Simulation summary

compound & symmetry & system & theory & remark & result \\
\hline
bare Cu(111) & - & reaction HfCp(NMe2)3 → C11H22HfN3* + H* (by C-H scission; HfCp(NMe2)3 = (cyclopentadienyl)tris(dimethylamido)hafnium) at a full inhibitor layer of 1-hexyne (bound by BuCCH → C6H9* + ½ H2; 6.1 per nm²), less one molecule per cell,, 1.48 nm² cell, gas at 10 Pa & transition-state theory on optB88-vdW//r2SCAN+rVV10 & not checked against measurements; a surface atom is drawn up, over an unknown barrier; from a constrained structure, not a true saddle; the final products' energy is unknown; with estimated vibrations & log10(net TOF / s⁻¹) at 150 °C, without competing reactions -28.9; log10(net TOF / s⁻¹) at 250 °C, without competing reactions -23.9; log10(net TOF / s⁻¹) at 350 °C, without competing reactions -20.5 \\
corundum (alumina) & - & vacancy–Si complex (V$_\text{Al}$–Si$_\text{Al}$), defect charge -1, electron spin 1/2, point symmetry ~C1 & HSE06 & - & spin population summed over all Al atoms -0.02 electrons; spin population summed over all O atoms 1.02 electrons; spin population summed over all Si atoms 0.00 electrons \\
gas-phase ion-pair formation e⁻ + PbMe2 → PbMe⁺ + CH3⁻ + e⁻ & - & - & B2GP-PLYP-D3(BJ)//ωB97X-D3(BJ) & not checked against measurements & thermochemical reaction threshold ΔE(0 K) 8.61 eV \\
hole-induced peroxide defect (self-trapped holes, net charge +2) in amorphous In-Ga-Zn oxide of atomic ratio In:Ga:Zn = 1:1:2 & - & charge +2, as a peroxide ion, with O bonded to Zn at 1.96 Å, Zn at 2.09 Å, In at 2.22 Å, and O bonded to Zn at 2.09 Å, In at 2.22 Å & r2SCAN & a learned potential made the glass; the holes would rather be in the valence band & d(O–O) 1.537 Å; largest harmonic vibrational wavenumber with only the defect atoms free to move 787 cm⁻¹; ⟨q$_{Bader}$⟩ of those O atoms -0.73 e \\
copper dialuminide & I4/mcm, no. 140 & free-standing (101) slab, 3 nm thick,, 48 atomic planes, both surfaces ending in Al 0.34 Å above the adjacent Cu plane as cut & RPBE on rescaled r2SCAN geometries & not checked against measurements & excess energy with respect to bulk at 0 K 0.062 eV per atom; excess energy normalized by the nominal surface area at 0 K 0.99 J/m2 \\
asymmetric 41.0° grain boundary (1 -11 7)/(3 -3 1) (Σ57) in CsCl-type NiAl & - & - & PBEsol + Landauer transport & the same calculation in r2SCAN missed its lab check on pure metals' clean boundaries; a form of nearly equal energy has another resistance & specific resistance 0.988 fΩ m²; average reflection probability R for electrons incident from the (1 $\bar{1}$1 7) grain 50.2 %; average reflection probability R for electrons incident from the (3 $\bar{3}$ 1) grain 51.1 %; areal Landauer conductance 0.5123 ×10¹⁵ S/m² \\
InGaZnO4 (R3m) with Ta on 25% of the In sites (3.1×10²¹ cm⁻³) & - & crystal with Ga and Zn in separate layers, periodic array of neutral dopants, at the undoped r2SCAN lattice, no spin-orbit coupling & HSE06 on r2SCAN geometries & this method missed its lab check & theoretical bandgap shift of the undoped host with the same number of added electrons and a uniform compensating background -0.244 eV; upward shift of the absorption onset energy (pristine host, same electron density, uniform neutralising background) 1.878 eV; electron optical mass in the jellium-doped pure host at equal carrier density 0.610 mₑ; unscreened free-carrier plasma energy of the undoped crystal with as many electrons and a uniform neutralising background 2.63 eV \\
gas-phase bond fission of RuO$_{2}$H yielding RuO$_{2}$ + H & - & - & B2GP-PLYP-D3(BJ)//ωB97X-D3(BJ) & not checked against measurements & D_0 2.64 eV \\